DFT results

zinc-blende GaAs (F-43m), B on As's site, in its lowest form at each charge; hybrid DFT (HSE06); diagonal component of the isotropic elastic dipole tensor, P_11 = P_22 = P_33 (charge state -2, E_F at VBM, positive for lattice expansion): -8.0 eV
substitutional C at a lattice site 0.8 Å below the stepped Ru(10-15) surface, C does not stay on-site when relaxed; rev-vdW-DF2 (remark: this method missed its lab check on pure metals); E_sub (C from CH4(g) − 2 H2(g), Ru to Ru(s)): 3.19 eV; energy of segregation from the corresponding site 3.9 Å deep to this site (negative if favorable): -1.09 eV